DFT results

Ti6P2O (space group C2/m) / DFT (LDA) (remark: doubtful: it includes the strain energy of another functional's geometry) / E_f: -1.5 eV per atom
Hf7SiC2N2 (space group Pmm2) / MACE-MPA-0 (machine-learned potential) / E_f: -0.8 eV per atom
CdAl2SiO6 (space group R3) / MACE-MPA-0 (machine-learned potential) / E_f: -2.5 eV per atom
Al2InLaO6 (space group R32) / DFT (r2SCAN) / E_f: -3.1 eV per atom
Mg5SSeTe3 (space group R3m) / SCAN (remark: doubtful: it includes the strain energy of another functional's geometry) / E_f: -1.2 eV per atom
Sn2Te (space group C2/m) / PET-OMat-S (machine-learned potential) / E_f: -0.1 eV per atom
CoFe3Mn (space group I4mm) / SevenNet-l3i5 (machine-learned potential) (remark: doubtful: it relaxed to a cell whose proportions differ from the given one's by over 8%) / E_f: -0.1 eV per atom
Al4Cu2Fe (space group R-3m) / DFT-PBEsol / E_f: -0.3 eV per atom
CaLaMn4As4 (space group P4/mmm) / hybrid DFT (HSE06) / E_f: -0.8 eV per atom
Au3Ti2 (space group Cmcm) / DFT (r2SCAN) / E_f: -0.5 eV per atom
CuAg2Sn4 (space group C2/m) / DFT (r2SCAN) / E_f: 0.1 eV per atom
Ta5Cr (space group P-3m1) / RPA@r²SCAN / E_f: 0.1 eV per atom
CuAg3Br8 (space group R-3m) / DFT (r2SCAN) / E_f: -0.3 eV per atom
copper zinc germanium sulfide (space group Ama2) / DFT-PBEsol / E_f: -0.5 eV per atom
NiCo8Rh2 (space group C2/m) / hybrid DFT (HSE06) (remark: doubtful: it includes the strain energy of another functional's geometry) / E_f: -0.2 eV per atom
Pd2HfO6 (space group P-31m) / DFT (LDA) / E_f: -1.8 eV per atom